Simulation summary

Task: estimate the MS0 result for ZrRhP (space group F$\bar{4}$3m).
Answer: hole effective mass (harmonic mean over directions) 0.375 m₀

Task: estimate the DFT (r2SCAN) result for MgZn$_5$Se$_4$Te$_2$ (space group P31m).
Answer: hole effective mass (harmonic mean over directions) 0.326 m₀

Task: estimate the BEEF-vdW result for CaPdBi$_2$O$_6$ (space group R3).
Answer: hole effective mass (harmonic mean over directions) 2.187 m₀

Q: What does DFT (PBEsol) give for K$_4$Pt$_2$SeS$_3$ (space group C2) (remark: doubtful)?
A: The hole effective mass (harmonic mean over directions) is 1.377 m₀.

Task: estimate the DFT (r2SCAN) result for Rb$_2$ZrClBr$_5$ (space group I4mm) (remark: doubtful).
Answer: hole effective mass (harmonic mean over directions) 1.172 m₀

Task: estimate the r2SCAN+D3(BJ) result for FrScTe$_2$ (space group P6$_3$/mmc).
Answer: hole effective mass (harmonic mean over directions) 0.376 m₀

Q: What does DFT (PBEsol) give for Li$_4$HfS$_4$ (space group I$\bar{4}$2m)?
A: The hole effective mass (harmonic mean over directions) is 1.520 m₀, the VRH shear modulus G is 13.41 GPa, the Young's modulus E in the Hill approximation is 34.45 GPa, the elastic tensor component C$_{11}$ is 60.21 GPa and the elastic tensor component C$_{12}$ is 14.58 GPa.

Task: estimate the DFT (r2SCAN) result for RbMgBiBr$_6$ (space group P312) (remark: doubtful).
Answer: hole effective mass (harmonic mean over directions) 7.810 m₀

Q: What does DFT (PBEsol) give for BeZnS$_2$ (space group Cm)?
A: The hole effective mass (harmonic mean over directions) is 0.472 m₀, the VRH shear modulus G is 47.24 GPa, the Young's modulus E in the Hill approximation is 120.0 GPa, the highest Γ-point phonon frequency of the simulation cell is 567.2 1/cm, the Hill-averaged Poisson ratio is 0.271 and the polycrystalline longitudinal elastic wave velocity v$_l$ is 6.569 km s⁻¹.

Q: What does mTASK give for ZrSn2S5Se (space group P3m1)?
A: The hole effective mass (harmonic mean over directions) is 0.385 m₀.

Q: What does DFT (PBEsol) give for Sb$_3$GaS$_3$Se$_3$ (space group R3) (remark: doubtful)?
A: The hole effective mass (harmonic mean over directions) is 2.140 m₀.

Q: What does SG4 give for K$_3$H$_2$F (space group Immm)?
A: The hole effective mass (harmonic mean over directions) is 1.681 m₀, the VRH shear modulus G is 12.52 GPa, the Young's modulus E in the Hill approximation is 30.53 GPa, the Hill-averaged Poisson ratio is 0.220 and the polycrystalline longitudinal elastic wave velocity v$_l$ is 4.379 km s⁻¹.